When wurtzite ZnO with 66.7% Mg on the cation sublattice (0 GPa, one Mg32Zn16O48 quasirandom supercell, lowest of the unconstrained ferroelectric switching paths found, 48 formula units) is calculated with PBEsol (remark: not checked against measurements; the path passes a structure below both polar states; its saddle is one of uniform reversal), the ferroelectric switching barrier is 19.2 meV per formula unit.
We ran DD-RSH-CAM on Y_Sb in orthorhombic antimony triselenide (space group Pnma, no. 62) (Wyckoff 4c, CN = 6 (Se), d_avg = 2.95 Å) (remark: a charge may not be stable; the carriers may be the host's own) and found that its minimum stable charge state is -2 e.
We ran r²SCAN+rVV10//rev-vdW-DF2 on MoO2(CH3C(O)CHC(CH2)O)(acac) adsorbed on Mo(321) (acac: acetylacetonate) (remark: the same calculation in rev-vdW-DF2 missed its lab check) and found that its ΔEf [Mo(s), CH4(g), H2O(g), H2(g) reference] is 2.96 eV.
We ran LAK on r²SCAN geometries on an O atom (bonded to 2 In and 1 Zn; 3.19 Å from the defect) at interstitial H (charge -1; as H on metal; nearest metals Zn at 1.6 Å, In at 1.8 Å, In at 3.4 Å, In at 3.4 Å and Zn at 3.4 Å) in amorphous InGaZnO4 (cooled at 3 K/ps) (remark: such values missed their lab check; a learned potential made the glass; usually not the lowest form at this charge; includes a lasting rearrangement of the glass) and found that its electric quadrupole coupling constant C_Q of the O-17 nucleus is 4.71 MHz.